| Compound | Space group | Method | ⟨d<sub>NN</sub>⟩ for O [Å] |
|---|---|---|---|
| H3 Li1 O2 | C2/m | HSE06+D3 | 0.985 |